At the RPBE on r²SCAN+rVV10 geometries level, one Mg atom on a free-standing octahedral (1T) ZrS₂ monolayer missing one S atom from the upper face and a nearest S atom from the lower face (remark: the same calculation in r2SCAN+rVV10 missed its lab check; the empty opening is metastable) shows a −ΔE_ads at the most stable site, relative to the free atom of 1.21 eV, an energy at the penetration transition state, referenced to the free atom of 0.33 eV, an energy of the most strongly bound site measured from the adatom state on the pristine sheet of 0.25 eV and an energy of the penetration transition state referenced to the adatom on the pristine sheet of 1.79 eV.
According to r²SCAN+rVV10, one Ti atom on free-standing pristine monolayer 1T-TiS2 (remark: this method missed its lab check) has a −ΔE_ads at the most stable site, relative to the free atom of 5.45 eV, an energy at the penetration transition state, referenced to the free atom of -3.54 eV, a most favorable site energy measured from bulk titanium of -0.57 eV and a transition-state energy for passing through the sheet, relative to bulk Ti of 1.33 eV.
According to HSE06+rVV10 on r²SCAN+rVV10 geometries, Cr single atom + V_Se(top) in free-standing 1H-MoSe₂ monolayer (remark: the same calculation in r2SCAN+rVV10 missed its lab check) has a −ΔE_ads at the most stable site, relative to the free atom of 3.02 eV, an energy at the penetration transition state, referenced to the free atom of 0.52 eV, an energy of the most strongly bound site measured from the adatom state on the pristine sheet of -1.99 eV and an energy of the penetration transition state referenced to the adatom on the pristine sheet of 1.55 eV.
According to HSE06+rVV10 on r²SCAN+rVV10 geometries, one In atom on free-standing monolayer 1T-PtSe2 with one Pt vacancy (remark: the same calculation in r2SCAN+rVV10 missed its lab check; a much deeper state that heals the lattice may be missing; a lower state that displaces an atom of the sheet isn't counted) has a −ΔE_ads at the most stable site, relative to the free atom of 2.99 eV and an energy of the most strongly bound site measured from the adatom state on the pristine sheet of -1.28 eV.
At the DFT (r2SCAN) level, the substitutional Mn-Mn pair on Al sites in cubic Al (space group Fm-3m) (108-site supercell, 2.86 Å apart, on lattice sites 2.82 Å apart, sharing 4 host neighbours, parallel moments) (remark: this method missed its lab check on indium's pairs in Cu and Ag; may not be converged with the k-mesh) shows an Eb (positive if bound) of -0.028 eV.
According to r²SCAN+rVV10, one Sn atom on free-standing pristine graphene (remark: this method missed its lab check) has a −ΔE_ads at the most stable site, relative to the free atom of 0.46 eV, an energy at the penetration transition state, referenced to the free atom of 10.29 eV, a most favorable site energy measured from bulk tin of 2.93 eV and a transition-state energy for passing through the sheet, relative to bulk Sn of 13.68 eV.
According to r²SCAN+rVV10, one Al atom on free-standing monolayer 1H-WS2 with two neighbouring empty S columns (remark: this method missed its lab check) has a −ΔE_ads at the most stable site, relative to the free atom of 2.94 eV, an energy at the penetration transition state, referenced to the free atom of -1.32 eV, a most favorable site energy measured from bulk aluminum of 0.80 eV, a transition-state energy for passing through the sheet, relative to bulk Al of 2.41 eV, an energy of the most strongly bound site measured from the adatom state on the pristine sheet of -1.85 eV and an energy of the penetration transition state referenced to the adatom on the pristine sheet of -0.24 eV.
At the RPBE on r²SCAN+rVV10 geometries level, single-atom Co on a suspended graphene sheet with a 4O-substituted divacancy rim (remark: the same calculation in r2SCAN+rVV10 missed its lab check) shows a −ΔE_ads at the most stable site, relative to the free atom of 1.04 eV and an energy of the most strongly bound site measured from the adatom state on the pristine sheet of -0.90 eV.
According to rev-vdW-DF2, one Ir atom on free-standing pristine monolayer 1H-TaS2 (remark: the same calculation in r2SCAN+rVV10 missed its lab check) has a −ΔE_ads at the most stable site, relative to the free atom of 6.46 eV, an energy at the penetration transition state, referenced to the free atom of -3.49 eV, a most favorable site energy measured from bulk iridium of 1.25 eV and a transition-state energy for passing through the sheet, relative to bulk Ir of 4.22 eV.
At the r²SCAN+rVV10 level, single Cd atom on freestanding monolayer h-BN with one B vacancy (remark: this method missed its lab check) shows a −ΔE_ads at the most stable site, relative to the free atom of 2.90 eV, an energy at the penetration transition state, referenced to the free atom of -1.28 eV, a most favorable site energy measured from bulk cadmium of -1.57 eV, a transition-state energy for passing through the sheet, relative to bulk Cd of 0.05 eV, an energy of the most strongly bound site measured from the adatom state on the pristine sheet of -2.73 eV and an energy of the penetration transition state referenced to the adatom on the pristine sheet of -1.11 eV.
According to HSE06+rVV10 on r²SCAN+rVV10 geometries, one Pd atom on free-standing monolayer h-BN with a 21.8° tilt boundary of pentagons and heptagons, with N-N bonds (remark: the same calculation in r2SCAN+rVV10 missed its lab check) has a −ΔE_ads at the most stable site, relative to the free atom of 1.07 eV, an energy at the penetration transition state, referenced to the free atom of 2.87 eV, an energy of the most strongly bound site measured from the adatom state on the pristine sheet of -0.08 eV and an energy of the penetration transition state referenced to the adatom on the pristine sheet of 3.86 eV.
According to PBEsol on rescaled r²SCAN geometries, the W_Cu-B_i pair in cubic Cu (space group Fm-3m) (108-site supercell, 2.28 Å apart, sharing 3 host neighbours, B beside 6 Cu) (remark: not checked against measurements; the lone B has another site of nearly the same energy) has an Eb (positive if bound) of 0.475 eV.
At the rev-vdW-DF2 on r²SCAN+rVV10 geometries level, one Pd atom on free-standing graphene with a single C vacancy whose 3 rim atoms are replaced by N (remark: the same calculation in r2SCAN+rVV10 missed its lab check) shows a −ΔE_ads at the most stable site, relative to the free atom of 2.62 eV, an energy at the penetration transition state, referenced to the free atom of 0.08 eV, an energy of the most strongly bound site measured from the adatom state on the pristine sheet of -1.31 eV and an energy of the penetration transition state referenced to the adatom on the pristine sheet of 1.39 eV.
At the rev-vdW-DF2 on r²SCAN+rVV10 geometries level, Mn (single atom) / pristine free-standing graphene (remark: the same calculation in r2SCAN+rVV10 missed its lab check; may not be converged) shows a −ΔE_ads at the most stable site, relative to the free atom of 0.20 eV and an energy at the penetration transition state, referenced to the free atom of 6.88 eV.
At the RPBE on rescaled r²SCAN geometries level, the Ti-O complex (substitutional Ti and off-center substitutional O on two Ir sites) in cubic Ir (space group Fm-3m) (108-site supercell, 4.56 Å apart, on lattice sites 3.85 Å apart, sharing no host neighbours, O beside 3 Ir) (remark: the same calculation in r2SCAN missed its lab check on indium's pairs in Cu and Ag; may include binding to the vacancy beside O; the interaction reaches far, so further shells and periodic images may matter) shows an Eb (positive if bound) of -0.151 eV.
According to rev-vdW-DF2 on r²SCAN+rVV10 geometries, one Zn atom on free-standing monolayer 1T-HfS2 with one S vacancy in the upper face (remark: the same calculation in r2SCAN+rVV10 missed its lab check) has a −ΔE_ads at the most stable site, relative to the free atom of 0.94 eV, an energy at the penetration transition state, referenced to the free atom of 1.14 eV, an energy of the most strongly bound site measured from the adatom state on the pristine sheet of -0.79 eV and an energy of the penetration transition state referenced to the adatom on the pristine sheet of 1.29 eV.
At the r²SCAN+rVV10 level, single-atom Sr on a free-standing graphene monolayer with a 4-atom vacancy (central C + 3 first neighbours) (remark: this method missed its lab check) shows a −ΔE_ads at the most stable site, relative to the free atom of 4.39 eV, an energy at the penetration transition state, referenced to the free atom of -2.38 eV, a most favorable site energy measured from bulk strontium of -2.41 eV, a transition-state energy for passing through the sheet, relative to bulk Sr of -0.40 eV, an energy of the most strongly bound site measured from the adatom state on the pristine sheet of -3.14 eV and an energy of the penetration transition state referenced to the adatom on the pristine sheet of -1.13 eV.
At the RPBE on r²SCAN+rVV10 geometries level, a single Li adatom on freestanding 1H-MoS₂ monolayer with a vertical O_S + O_S substitutional pair (remark: the same calculation in r2SCAN+rVV10 missed its lab check) shows a −ΔE_ads at the most stable site, relative to the free atom of 1.82 eV, an energy at the penetration transition state, referenced to the free atom of 3.58 eV, an energy of the most strongly bound site measured from the adatom state on the pristine sheet of -0.41 eV and an energy of the penetration transition state referenced to the adatom on the pristine sheet of 4.99 eV.
According to rev-vdW-DF2 on r²SCAN+rVV10 geometries, one Ga atom on defect-free freestanding single-layer GaSe (remark: the same calculation in r2SCAN+rVV10 missed its lab check; may not be converged) has a −ΔE_ads at the most stable site, relative to the free atom of 0.95 eV and an energy at the penetration transition state, referenced to the free atom of 0.64 eV.
According to rev-vdW-DF2 on r²SCAN+rVV10 geometries, single Co atom on freestanding monolayer h-BN with one B vacancy (remark: the same calculation in r2SCAN+rVV10 missed its lab check) has a −ΔE_ads at the most stable site, relative to the free atom of 8.97 eV, an energy at the penetration transition state, referenced to the free atom of -7.74 eV, an energy of the most strongly bound site measured from the adatom state on the pristine sheet of -8.41 eV and an energy of the penetration transition state referenced to the adatom on the pristine sheet of -7.19 eV.
According to r²SCAN+rVV10, single Bi atom on freestanding single-vacancy (SV) graphene, one C atom removed (remark: this method missed its lab check) has a −ΔE_ads at the most stable site, relative to the free atom of 3.99 eV, an energy at the penetration transition state, referenced to the free atom of 3.35 eV, a most favorable site energy measured from bulk bismuth of -1.44 eV, a transition-state energy for passing through the sheet, relative to bulk Bi of 5.90 eV, an energy of the most strongly bound site measured from the adatom state on the pristine sheet of -3.81 eV and an energy of the penetration transition state referenced to the adatom on the pristine sheet of 3.53 eV.
According to r²SCAN+rVV10, a single Pt adatom on freestanding 1H-MoS₂ monolayer with a vertical O_S + O_S substitutional pair (remark: this method missed its lab check; a site away from the opening is lower) has a −ΔE_ads at the most stable site, relative to the free atom of 2.81 eV, a most favorable site energy measured from bulk platinum of 3.30 eV and an energy of the most strongly bound site measured from the adatom state on the pristine sheet of 0.31 eV.
At the r²SCAN+rVV10 level, single Rh atom on free-standing ML 1H-MoS₂ with a pair of nearest-neighbour vacant S columns (remark: this method missed its lab check) shows a −ΔE_ads at the most stable site, relative to the free atom of 4.88 eV, an energy at the penetration transition state, referenced to the free atom of -3.37 eV, a most favorable site energy measured from bulk rhodium of 0.91 eV, a transition-state energy for passing through the sheet, relative to bulk Rh of 2.41 eV, an energy of the most strongly bound site measured from the adatom state on the pristine sheet of -1.89 eV and an energy of the penetration transition state referenced to the adatom on the pristine sheet of -0.39 eV.
According to r²SCAN+rVV10, a single Br atom on a freestanding h-BN monolayer with one N vacancy (the relaxed defect's two sides differ, and one is called the upper) (remark: barely checked against measurements) has an E(host) + E(free atom) − E(host + atom) at the lowest-energy site of 3.99 eV, an energy relative to ½ Br2 (at its deepest site) of -2.83 eV and an energy relative to an adatom on the pristine sheet (at its deepest site) of -3.47 eV.